DFT results

| formula | symmetry | functional | lowest optical phonon at the zone centre (negative if imaginary) [cm⁻¹] |
|---|---|---|---|
| CoPt3Ni2 | No. 65 | DFT (PBEsol) | 84.19 |
| Y3NiSn5 | No. 189 | DFT (PBEsol) | 47.67 |
| ordered In0.8Al0.2As | No. 82 | DFT (PBEsol) | 59.48 |
| LaRuCoB2 | I-4m2 | MACE-MPA-0 (machine-learned potential) | 80.81 |